Simulation summary

Q: What does WC give for Sc3CuAl2 in P4/mmm?
A: The density of states within about 0.2 eV of the Fermi level is 0.700 states/eV per atom.

Task: estimate the mBEEF result for the (010) surface of InAl3P4 in Cm (3.9 Å film).
Answer: computed smallest direct gap 2.775 eV